First-principles data

| Formula | System | Functional | Remark | Quadrupole coupling C_Q of ⁷¹Ga [MHz] | Field-gradient asymmetry η |
|---|---|---|---|---|---|
| InGaZnO4 (amorphous, quench rate = 3 K/ps) | Ga atom (bonded to 5 O; 3.75 Å from the defect) at an O vacancy (charge 0; the missing O was bonded to 2 Ga and 2 Zn; nearest metals Ga at 1.5 Å, Zn at 1.8 Å, Zn at 1.9 Å, Ga at 2.4 Å and Zn at 3.5 Å) | r2SCAN meta-GGA | such values missed their lab check; a learned potential made the glass; the sign means little, as η is near 1 | 9.2 | 0.92 |